First-principles data

Cu2GeS3 (P31m)
functional: r2SCAN
modulus of rigidity: 19.6 GPa
modulus of elasticity: 54.1 GPa
Poisson ratio: 0.38
density: 4.43 g/cm³
B: 74.2 GPa
universal anisotropy index A^U: 3.0
measured: Cu2GeS3 (tetragonal): density 4.45 g/cm³

TbNiGa (Pnma, No. 62)
functional: r2SCAN
remark: metallic, and in good metals electrons carry most of the heat
Pugh's ratio B/G: 3.80
longitudinal wave velocity: 3.85 km s⁻¹
transverse elastic wave velocity vt: 1.70 km s⁻¹
Debye velocity: 1.92 km s⁻¹
ΘD: 219 K
κL,min: 0.59 W/m·K

YRuBN (P4/nmm, No. 129)
functional: r2SCAN
average volume per atom: 12.6 Å³ per atom

Fe2Ni9Pd (P4/mmm)
functional: r2SCAN
average volume per atom: 11.1 Å³ per atom

Ba2CuS3 (Immm, No. 71)
functional: r2SCAN+rVV10
reflectivity at 450 nm: 19 %
reflectivity at 550 nm: 19 %
reflectivity at 633 nm: 18 %
reflectivity at 650 nm: 17 %

Ra2CrN3 (P-1, No. 2)
functional: r2SCAN
E above hull: 0.0 meV atom⁻¹
E_coh: 4.36 eV per atom
density: 7.83 g/cm³
E_form (SOC): -0.901 eV per atom

Pd7SnBi2P2 (I4/mmm, No. 139)
functional: r2SCAN
stiffness coefficient c11: 160 GPa
stiffness coefficient c12: 115 GPa
stiffness coefficient c13: 82.2 GPa
stiffness coefficient c33: 177 GPa
stiffness coefficient c44: 28.1 GPa
stiffness coefficient c66: 68.4 GPa

YPd2ZnGa2 (P-3m1)
functional: r2SCAN
nearest-neighbour bond length d(Pd–Ga): 2.52 angstrom
nearest-neighbour bond length d(Pd–Zn): 2.67 angstrom
nearest-neighbour bond length d(Y–Ga): 3.03 angstrom

Pb2EuI6 (R-3m)
functional: r2SCAN+rVV10
magnetic moment on the europium atom: 6.93 Bohr magnetons

GeO2 (C2/m, No. 12)
functional: r2SCAN
E above hull: 46 meV atom⁻¹
E_coh: 4.96 eV per atom
density: 5.93 g/cm³
measured: GeO2 (rutile, P42/mnm): cohesive energy 340.9 kcal/mol; GeO2 (tetragonal, P42/mnm): density 6.239 g/cm³ (298 K)

Ru2MoGa (P4/mmm, No. 123)
functional: r2SCAN
stiffness coefficient c11: 377 GPa
stiffness coefficient c12: 189 GPa
stiffness coefficient c13: 226 GPa
stiffness coefficient c33: 354 GPa
stiffness coefficient c44: 155 GPa
stiffness coefficient c66: 157 GPa

Ti2Nb6Pt (C2/m, No. 12)
functional: r2SCAN
formation energy from the elements: -0.21 eV per atom

Ba2EuAlO5 (P21)
functional: r2SCAN shifted to the HSE06 gap
long-wavelength refractive index: 1.83
optical permittivity ε_opt: 3.35
n(589 nm): 1.87
birefringence in the long-wavelength limit: 0.126
birefringence at a wavelength of 589 nm: 0.165
Abbe number: 26

MnRh2Al3 (P4/mmm, No. 123)
functional: r2SCAN
modulus of rigidity: 99.7 GPa
modulus of elasticity: 247 GPa
Poisson ratio: 0.24
density: 7.08 g/cm³
B: 154 GPa
universal anisotropy index A^U: 0.70

Sc2MoMn (P4mm, No. 99)
functional: r2SCAN
magnitude of the Mn quadrupole coupling constant: 7.81 MHz
highest zero-field quadrupole resonance frequency of the Mn nuclei: 2.34 MHz

Na3Ba4Mg (P4/mmm)
functional: r2SCAN
Vzz at the Mg nucleus: 0.18 ×10²¹ V/m²
Mg quadrupolar asymmetry parameter ηQ: 0.00
magnitude of the Mg quadrupole coupling constant: 0.863 MHz
highest zero-field quadrupole resonance frequency of the Mg nuclei: 0.259 MHz